{"formula": "Hf-Zr compound HfZr2", "sg": "P-6m2", "case": "NSP calculation", "xc": "r²SCAN", "volume [Å³ per atom]": 23}
{"formula": "GaAs (Zn doping 10^19.3/cm³, S doping 10^17.3/cm³, growth temp. 1000°C, anion share 0.68)", "xc": "r2SCAN", "log10 of the holes per cm³": 19.30, "log10 of the compensating charge per cm³": 17.15, "log10 of the solubility per cm³": 20.82, "supersaturation [eV]": -0.423}
{"formula": "WB2P4(0001) surface", "sg": "P63mc", "xc": "r²SCAN", "surface energy [J/m²]": 1.6}
{"formula": "WS2–WSe2 alloy (50% WSe2) doped with Nb to 10^19.6 cm⁻³ and grown at 900 °C at anion share 0.7", "xc": "HSE06 defect energies with mass action", "log10 of the holes per cm³": 18.62, "supersaturation [eV]": -0.660}